First-principles data

| Formula | Symmetry | Method | Remark | Result |
|---|---|---|---|---|
| BeCdGe2P4 | I-4, no. 82 | r2SCAN | - | hole mass (harmonic mean over directions) 0.247 m_e; shear modulus (Hill average) 51.57 GPa; Young's modulus (Hill average) 127.9 GPa; highest zone-centre vibration of the computed cell 518.0 cm⁻¹; energy of mixing from CdGeP2 and BeGeP2 in the I-42d structure 43.79 meV/atom; Poisson's ratio (Hill average) 0.240 |
| MgCdSnSe2S | Cm, no. 8 | AM05 | doubtful: the gap is so narrow that the bands may be inverted | hole mass (harmonic mean over directions) 0.454 m_e |